Calculated properties

Within GGA-PBEsol, GaTi₂C in R-3m is found to have an average DOS within approximately ±0.4 eV of the Fermi level of 0.402 states/eV per atom.

Within r2SCAN meta-GGA, a 2D form of WNbS₃Se is found to have an average DOS within approximately ±0.4 eV of the Fermi level of 0.397 states/eV per atom.

Within HSE06 hybrid DFT, neutral Au_Sn (site 2 of 5) in Sn₅Cu₃Au₃Pd in Cm (36-atom supercell) is found to have an average DOS within approximately ±0.4 eV of the Fermi level of 0.335 states/eV per atom.

Vanadium replacing niobium in ReNbS₄ in P-1 (1/6 substitution) was studied in rVV10 (remark: doubtful: the cells may differ in a second way, such as a distortion that only some of them made, so their differences needn't come from the stated change), where its average DOS within approximately ±0.4 eV of the Fermi level equals 0.376 states/eV per atom.

Li_Au in Al₇Au₂Y₃ in R-3m (doped with 16.7% lithium) was studied in r2SCAN meta-GGA, where its average DOS within approximately ±0.4 eV of the Fermi level equals 0.341 states/eV per atom.

Neutral Ir_Hf in Ir₃FeHf₄ in I4/mmm (32-atom supercell) was studied in GGA-PBEsol, where its average DOS within approximately ±0.4 eV of the Fermi level equals 0.722 states/eV per atom, its spin polarisation near the Fermi level equals 2.41 % and its largest atomic spin magnetic moment equals 1.673 Bohr magnetons.

Within rev-vdW-DF2, Mo₈WNb₂ in C2/m is found to have an average DOS within approximately ±0.4 eV of the Fermi level of 0.546 states/eV per atom.

Ga_Zn in ZnPdLa in Pnma (1/8 substitution) was studied in HSE06 hybrid DFT, where its average DOS within approximately ±0.4 eV of the Fermi level equals 0.533 states/eV per atom.

Within HSE06 hybrid DFT, neutral V_Sn (site 2 of 3) in ordered Sn₀.₂₅Si₀.₇₅ in P3m1 (36-atom supercell) is found to have an average DOS within approximately ±0.4 eV of the Fermi level of 0.161 states/eV per atom.

Neutral Mg_Ga in Ga₂Zn₂Pt₂Mg in R-3m (28-atom supercell) was studied in HSE06 hybrid DFT, where its average DOS within approximately ±0.4 eV of the Fermi level equals 0.220 states/eV per atom.

Within HSEsol, B_C in Si₅C in P-3m1 (1/6 substitution) is found to have an average DOS within approximately ±0.4 eV of the Fermi level of 0.071 states/eV per atom.

Neutral V_In in ordered Zr₃In₀.₅Al₀.₅ in Pm-3 (32-atom supercell) was studied in PBEsol+D3(BJ), where its average DOS within approximately ±0.4 eV of the Fermi level equals 1.091 states/eV per atom.

As_Si (4-fold site) in NiCaSi₂ in C2/c (1/16 substitution) was studied in vdW-DF2, where its average DOS within approximately ±0.4 eV of the Fermi level equals 0.413 states/eV per atom.

Within HSE12, a neutral Ga vacancy in Mg3PdGa2Al3 in P31m (27-atom cell) is found to have an average DOS within approximately ±0.4 eV of the Fermi level of 0.271 states/eV per atom.

Within GGA-PBEsol, Sb_Sn in Sn₃Zr₅C in P6₃/mcm (1/12 substitution) is found to have an average DOS within approximately ±0.4 eV of the Fermi level of 0.538 states/eV per atom.

Within HSE06 hybrid DFT, I_Se (site 1 of 8) in a sheet of TiTa₂HfSe₈ (1/32 substitution) is found to have an average DOS within approximately ±0.4 eV of the Fermi level of 0.202 states/eV per atom.